Computed values

[ωB97M-V//PBE0-D3(BJ)] gas-phase reaction Y(OtBu)3 + H2O → Y(OH)(OtBu)2 + tBuOH (remark: not checked against measurements; the saddle lies below the separated products; the reactants first form a complex; the barrier from the reactants' complex may be much higher): activation enthalpy at 298 K (one step, from separated reactants) = -81.6 kJ/mol, Gibbs energy of activation at 298 K and 1 bar (one step, from separated reactants) = -30 kJ/mol, Gibbs energy of activation at 500 K and 1 bar (one step, from separated reactants) = 7 kJ/mol, Gibbs energy of activation at 700 K and 1 bar (one step, from separated reactants) = 42 kJ/mol
[PBE0-D3(BJ)] gas-phase reaction AlEt3 + H2O → AlEt2(OH) + C2H6 (remark: not checked against measurements; the reactants first form a complex; the barrier from the reactants' complex may be much higher): activation enthalpy at 298 K (one step, from separated reactants) = -24.5 kJ/mol, activation entropy at 298 K and 1 bar (one step, from separated reactants) = -156 J/(mol K)
[ωB97M(2)//PBE0-D3(BJ)] gas-phase reaction Hf(NMe2)3(NiPr2) → HfH(NMe2)3 + iPrN=CMe2 (remark: not checked against measurements; the saddle lies below the separated products): activation enthalpy at 298 K (one step) = 153.1 kJ/mol
[CCSD(T)//PBE0-D3(BJ)] the gas-phase reaction SiHCl3 + NH3 → SiCl3(NH2) + H2 (remark: not checked against measurements; the barrier from the reactants' complex may be much higher): activation enthalpy at 298 K (one step, from separated reactants) = 163.6 kJ/mol